DFT results

r²SCAN predicts that substitutional Ca on the Hf site (CaHf) in HfZrO4 [No. 2] (an ordered alloy) (remark: this charge state isn't settled) has a Bader charge of the Ca atom in charge state +1 of 1.56 e.

r²SCAN+rVV10 gives substitutional Ca on the Cd site (CaCd) in Mg3CdTe4 [No. 215] (an ordered alloy) a Bader charge of the Ca atom in charge state 0 of 1.47 e.